We ran r²SCAN+rVV10 on the reaction SiH2* → SiH* + H* (further dissociation; following SiH4 → SiH3* + H* and then SiH3* → SiH2* + H*; the grafted Si is bonded to three Ru of the surface) on uncovered Ru(0001) surface (1.01 nm² supercell) (remark: not checked against measurements; a ligand had already left the adsorbed group, unlike in the equation; the starting fragment isn't quite the equation's) and found that its reaction energy (ΔE_rxn) is 0.18 eV and its ΔEr (product at best site found) is -0.02 eV.

When CH3CH2CH* dissociation to CH3CH2C* + H* at the (111) surface of rhodium is calculated with rev-vdW-DF2 (remark: not checked against measurements), the energy change of the surface reaction, each species adsorbed on its own is -0.76 eV.

We ran rev-vdW-DF2//r²SCAN+rVV10 on the reaction MoCl5 → MoCl5* (between the inhibitors) at a full inhibitor layer of 1-hexyne (bound by BuCCH → C6H9* + ½ H2; 5.9 per nm²), less one molecule per cell, on bare Mo(110) slab (surface cell area 1.54 nm²) (remark: not checked against measurements) and found that its energy change of reaction from isolated reactants to adsorbed products is -1.48 eV.

We ran optB88-vdW//r²SCAN+rVV10 on the reaction [C2H3O2]* + AlMe2(OiPr) → Me* + [C2H3O2]AlMe(OiPr) (AlMe2(OiPr) = isopropoxodimethylaluminium) at a full inhibitor layer of acetic acid (bound by AcOH + OH* → C2H3O2* + H2O; 3.4 per nm²) on a-SiO2 with an OH site density of 4.1 sites/nm² (surface cell area 1.45 nm²) (remark: not checked against measurements; one patch of a glass that a learned potential made; the slab has a lower form) and found that its energy change of reaction from isolated reactants to adsorbed products is -2.10 eV and its reaction energy from the separated reactants to the separated products is -0.96 eV.

When the etch step F2(g) → F (on a further Si) + F (on a further Si), with the surface's Si-Si parted (the first reaction of F2 near the Si-Si dimer bond of (*O)2(*SiH)SiH; O inserted in two of its back bonds) on Si(100)-(2×1) surface with every surface dimer terminated by one H per atom (1.18 nm² supercell) is calculated with r²SCAN+rVV10 (remark: not checked against measurements), the reaction energy ΔEr from the isolated reactants to the product is -7.01 eV.

When H loss from adsorbed CHNH to give HCN* and H* on β-Mo2N(001) with Mo/N termination is calculated with rev-vdW-DF2 (remark: not checked against measurements), the energy change of the surface reaction, each species adsorbed on its own is 0.02 eV.

We ran rev-vdW-DF2 on the reaction Ir(acac)2* → Ir(acac)* + acac* on Si-terminated IrSi(011) (axes b < a < c) (acac: acetylacetonate) (remark: this method puts whole depositions too far uphill) and found that its energy change of the surface reaction, each species adsorbed on its own is -0.49 eV.

We ran optB88-vdW//rev-vdW-DF2 on surface decomposition of Co(C2H4)* to Co* + C2H4* over Co(0001) (remark: this method puts whole depositions too far uphill) and found that its energy change of the surface reaction, each species adsorbed on its own is 0.17 eV.

We ran rev-vdW-DF2 on HCOOH* dissociation to HCOO* + H* at the (211) surface of iridium (remark: not checked against measurements) and found that its energy change of the surface reaction, each species adsorbed on its own is -1.20 eV.

When the reaction Si2Cl6 → Si(SiCl3)Cl2* + Cl* at a full inhibitor layer of aniline (bound by aniline → C6H6N* + ½ H2; 2.0 per nm²), less one molecule per cell, on bare W(110) (1.48 nm² cell) is calculated with optB88-vdW//r²SCAN+rVV10 (remark: not checked against measurements; other bonds change too), the energy change of reaction from isolated reactants to adsorbed products is -3.97 eV.

When the reaction SiH3* + H* → SiH2* + H2(g) (elimination from an adsorbed fragment; the group's H leaves with the other site's H) at two neighbouring atoms of a step's edge (Si-SiH3 and Si-H) on otherwise H-terminated 4H-SiC(000-1) with bilayer steps (2.62 nm² supercell) is calculated with HSE06-D3(BJ)//r²SCAN+rVV10 (remark: not checked against measurements), the energy of reaction to the separated products is 1.51 eV, the reaction energy to the adsorbed products, before desorption is 1.42 eV and the energy required to desorb the gaseous product is 0.08 eV.

We ran rev-vdW-DF2//r²SCAN+rVV10 on the reaction [C4H9S]* + Zr(NMe2)4 → NMe2* + [C4H9S]Zr(NMe2)3 (Zr(NMe2)4 = tetrakis(dimethylamido)zirconium) at a full inhibitor layer of butanethiol (bound by BuSH → C4H9S* + ½ H2; 5.6 per nm²), less one molecule per cell, on clean TiN(100) surface (surface cell area 1.78 nm²) (remark: not checked against measurements; other bonds change too; the reference layer relaxed to a lower form) and found that its energy change of reaction from isolated reactants to adsorbed products is 1.71 eV and its reaction energy from the separated reactants to the separated products is 1.31 eV.